1. hexagonal NScTi (space group P-6m2, #187), at 10 GPa: WC calculated band gap 0.0 eV
2. monoclinic Mo2Ta5 (space group C2/m, #12): EAM (force field) (remark: without LO-TO splitting) highest zone-center phonon frequency 205 cm-1
3. RbBaHgBi (space group F-43m): PBEsol formation energy -0.6 eV/atom
4. TaPtSe3Te (space group Cm): rev-vdW-DF2 volume 23 Å³/atom